product complex of the gas-phase protolysis Sc(Me-amd)Cp2 + HCl → Sc(Me-amd)CpCl + CpH, singlet; Me-amd: N,N'-dimethylacetamidinate by ωB97X-D3(BJ) -> length of the Sc–C bond that is cleaved in the reaction 3.00 Å, Sc-C Mayer bond order (bond broken by the reaction) 0.22, length of the H–Cl bond that is cleaved in the reaction 2.86 Å, H-Cl Mayer bond order (bond broken by the reaction) 0.00, Sc–Cl distance (bond formed in the reaction) 2.37 Å, Mayer bond order (MBO) of the Sc–Cl bond created during the reaction 0.95